Calculated properties

Q: What does PBEsol on r²SCAN+rVV10 geometries give for an m-ZrO2 (-111) slab in vacuum (P21/c, 6 cation layers) (bare, defects per 44 Å²: 2 Sm on Zr and 1 V_O, dopant position: cation layer 1 (surface)) (remark: not checked against measurements)?
A: The Sm dopant solution energy vs. bixbyite Sm2O3 taken in and monoclinic ZrO2 expelled is -0.412 eV per Sm and the ΔE_vac(doped) − ΔE_vac(undoped) with ΔE_vac taken as dopant-side face minus far face is -1.14 eV.

Task: estimate the r²SCAN+rVV10 result for a free-standing (101) film of 6 cation layers cut from anatase (I41/amd) TiO2 (2×1 cell, bare, doped with 2 Sm for Ti and 1 O vacancy per 39 Å² cell, dopants in the middle layers) (remark: not checked against measurements).
Answer: solution energy (taking up bixbyite Sm2O3 and giving off rutile TiO2) 0.880 eV per Sm and absolute change in vacuum-level offset upon doping 0.33 eV